Simulation summary

Formula; Space group; Case; Functional; Remark; Result
CoCuSi2; Pmc21; (010) surface, 5.8 Å film; DFT-LDA; -; density of electronic states g(E) within roughly 0.2 eV on either side of the Fermi level 0.643 states/eV per atom
CN2Nb2Zr; Immm; -; GGA-PBEsol; -; "density of electronic states g(E) within roughly 0.2 eV on either side of the Fermi level 0.396 states/eV per atom; Hill shear modulus 153.8 GPa; E_Hill 392.2 GPa; Poisson's ratio ν_H in the Hill approximation 0.275; longitudinal acoustic velocity (polycrystalline average) 7.937 km s⁻¹; S-wave velocity of the polycrystalline material 4.419 km s⁻¹"
L21 Cu2InSc(110); -; film thickness 4.5 Å; GGA-PBE; -; density of electronic states g(E) within roughly 0.2 eV on either side of the Fermi level 0.755 states/eV per atom
face-centered cubic Co(111); -; film thickness 10.2 Å; PW91; -; "density of electronic states g(E) within roughly 0.2 eV on either side of the Fermi level 1.185 states/eV per atom; spin polarization P close to the Fermi level -74.77 %; largest on-site spin moment 1.701 μ_B"
CuSn; -; (10-10)-oriented film, t ≈ 11 Å, outermost Sn atoms replaced with Bi; r2SCAN+rVV10; doubtful; density of electronic states g(E) within roughly 0.2 eV on either side of the Fermi level 0.401 states/eV per atom
GaPd2Sb; Pmn21; -; revPBE; -; density of electronic states g(E) within roughly 0.2 eV on either side of the Fermi level 0.289 states/eV per atom
AgCuAl; Imm2; -; GGA-PBEsol; -; "density of electronic states g(E) within roughly 0.2 eV on either side of the Fermi level 0.223 states/eV per atom; mean Fermi velocity ⟨v_F⟩ 10.95 10⁵ m/s"
alpha-Hf(11-20); -; film thickness 6.4 Å; r²SCAN; doubtful; density of electronic states g(E) within roughly 0.2 eV on either side of the Fermi level 0.757 states/eV per atom
PtNiSi2; -; (110) film, about 9 Å thick; GGA-PBEsol; -; density of electronic states g(E) within roughly 0.2 eV on either side of the Fermi level 0.214 states/eV per atom
Al2Ga2Sr(010); C2/m; film thickness 4.4 Å; GGA-PBE; doubtful; density of electronic states g(E) within roughly 0.2 eV on either side of the Fermi level 0.650 states/eV per atom
MoN2Ti3(010); Imm2; film thickness 6.2 Å; r²SCAN; -; density of electronic states g(E) within roughly 0.2 eV on either side of the Fermi level 0.823 states/eV per atom
SSe3Ta2; Pm; -; DFT-LDA; -; density of electronic states g(E) within roughly 0.2 eV on either side of the Fermi level 0.721 states/eV per atom